First-principles data

With PBEsol, we obtain for GaAlN2 (space group P3m1) a density of 4.741 g/cm³, a mean distance to the nearest neighbour of 1.909 Å, a lattice constant a of 3.146 Å, a lattice constant c of 5.096 Å and a shortest distance from Ga to another atom of 1.933 Å.